First-principles data

formula; space group; system; theory; vacuum work function [eV]
L21 Cu2MnAl; -; (331) surface plane; DFT (r2SCAN); 4.28
Fe6CoPt2; I4/mmm, tetragonal; (105) surface plane; DFT (r2SCAN); 4.36
Tm2B31C4; P-3m1, trigonal; (0001) surface plane; DFT (r2SCAN); 4.18
VMo; Pm-3m, cubic; (110) surface plane; DFT (r2SCAN); 4.67
FePd6Au; P4/mmm, tetragonal; (112) surface plane; DFT (r2SCAN); 5.04
YCo; P63/mmc, hexagonal; (10-10) surface plane; DFT (r2SCAN); 2.52
NiGa; P6/mmm, hexagonal; (10-13) surface plane, no spin; DFT (r2SCAN); 4.55
FeCuGa; P63/mmc, hexagonal; (10-12) surface plane; DFT (r2SCAN); 4.62
MnS2; I-42d; (100) surface; r2SCAN+rVV10; 5.92
Mo4O5; I41/amd; (110) surface; DFT (r2SCAN); 4.28
TiMnH; P4/nmm; (001) surface; DFT (r2SCAN); 3.67
Ti2SiC MAX phase; -; (10-10) surface plane; DFT (r2SCAN); 4.10
SrBeSi; P63/mmc, hexagonal; (11-24) surface plane; DFT (r2SCAN); 3.26
Fe3B4; Immm; (101) surface; DFT (r2SCAN); 5.02
Ti2MnC2H; P4/nmm; (112) surface; DFT (r2SCAN); 3.58
In2BiSb; Cmmm, orthorhombic; (110) surface plane; r2SCAN+rVV10; 4.60
MnFe5; F-43m; (110) surface; DFT (r2SCAN); 3.96
Ni2Pd3; I4/mmm, tetragonal; (310) surface plane; DFT (r2SCAN); 4.62
Nb3O; R-3c, rhombohedral; (10-10) surface plane; DFT (r2SCAN); 3.55
V8WGe; I41/a; (210) surface; DFT (r2SCAN); 4.73
Mn5SiO12; Cmmm, orthorhombic; (010) surface plane; r2SCAN+U; 7.51
Nb3Al; P4/mmm; (110) surface; DFT (r2SCAN); 4.79
Ta6C5; C2/m; (131) surface; DFT (r2SCAN); 3.58
Fe3Rh4; R-3, rhombohedral; (3-2-12) surface plane; DFT (r2SCAN); 4.74
Nb6NiAl; Pm-3, cubic; (211) surface plane; DFT (r2SCAN); 3.95
MnFeC; P63mc, hexagonal; (10-10) surface plane, no spin; DFT-PBEsol; 4.93
Nb2Fe; I4/mmm, tetragonal; (211) surface plane; DFT (r2SCAN); 3.69
Pd2TiO6; P2/m; (10-1) surface; DFT (r2SCAN); 7.33
MnCo3; Immm, orthorhombic; (114) surface plane; DFT (r2SCAN); 4.73
Ti3BO; Pnma, orthorhombic; (120) surface plane; DFT-PBEsol; 3.57
orthorhombic dimanganese boride; -; (111) surface plane; DFT (r2SCAN); 4.11
Mn2Cu3Ga; R-3m, rhombohedral; (11-23) surface plane; DFT (r2SCAN); 4.43